| crystal | space group | system | theory | remark | result |
|---|---|---|---|---|---|
| NiCo4Si10 | C2/m, No. 12 | - | optB88-vdW | - | formation energy from the elements -0.37 eV per atom |
| CuMg4Se5 | I4/mmm, No. 139 | - | PBEsol | - | ρ_calc 4.747 g/cm³; mean nearest-neighbour (NN) spacing 2.637 Å; lattice parameter a 3.803 Å; cell length c 26.88 Å; mean bond length between the Se site and its 6 nearest neighbours 2.689 Å |
| AlGaNSb | R3m, No. 160 | - | PBEsol | - | formation energy from the elements -0.33 eV per atom |
| Ti4CN3 | Pmmm, No. 47 | ε_biax = -2% in the (010) plane | LDA | - | maximum first-shell bond length around carbon 2.115 Å; out-of-plane strain normal to (010) 1.024 % |
| TiVO4 | Pnc2 | - | PBEsol | - | magnetic moment 0.17 μ_B/atom |
| V6Zn2CSe | P4/mmm | - | PBEsol | - | volume per atom 14.8 Å³/atom |
| Al3Sc2BN6 | P3m1, No. 156 | - | WC | - | hole eff. mass (directional harmonic avg.) 1.351 m0 |
| MoSe2 | - | sheet, -1% biaxial strain in its plane | PBEsol | - | frequency of the lowest Γ-point optical mode (negative values denote imaginary frequencies) 168.4 cm⁻¹ |
| strontium cerium oxide | P3m1, No. 156 | ε_biax = +2.4% in the (0001) plane | PBE+D3 | - | computed band gap 1.78 eV |
| CaPbHfTiO6 | Pm | - | PBEsol | doubtful: the cell's symmetry or starting geometry may have kept it from a lower structure | CBM effective mass 0.99 m0 |
| rock-salt LuS | Fm-3m | - | WC | - | density of electronic states g(E) within roughly 0.2 eV on either side of the Fermi level 0.427 states/eV per atom; avg. Fermi velocity v_F 9.125 10⁵ m/s |
| In2Ga5P7 | R3m | +1.5% biaxial strain in the (0001) plane | GFN1-xTB (tight binding) | - | strain energy E_s 4.444 meV/atom; average in-plane stress (tensile positive) 2.015 GPa |